| formula | system | method | remark | mean length of the stretching bonds [Å] |
|---|---|---|---|---|
| fully passivated Si(100)-2×1 with one OH on each dimer atom along one side of the row and one H on each along the other | band of the Mo-O stretch of O bonded to Mo and Si (mixed with the Si-O stretch of O bonded to Mo and Si; motion of the slab's own bonds; one mode per cell) at the reacting site after the step O-H* + MoO2Cl2 → O-MoO2Cl* + HCl, cell area 1.2 nm² | DFT (PBEsol) | the product may have lower forms | 1.860 |
| α-quartz SiO2(10-10) with 7.6 vicinal silanols per nm² | band of the Si-O stretch of OH bonded to Si (mixed with the motion of the slab's own bonds; the lower in wavenumber of 2 such; 5 modes per cell), cell area 1.3 nm² | DFT (PBEsol) | - | 1.644 |